Formula, Space group, Case, Functional, Ionization potential [eV]
Cd5S3Te2(11-20) surface, "R3m, no. 160", 4.3-Å-thick slab, r2SCAN, 5.92